Simulation summary

According to PBEsol, O at the Σ7 (0001) twist grain boundary in hcp Ru (0.75 solute atoms per nm²) (remark: the same calculation in r2SCAN missed its lab check) has a min. E_seg, E(most stable segregation site) − E(most stable site in bulk Ru) of -1.31 eV.